Calculated properties

According to PET-MAD, by classical dynamics, Ba3ZnO4 (Cmm2) (temperature: 1200) has a mean CLTE, 300 K to 1200 K (MD, universal potential) of 24.6 ppm/K.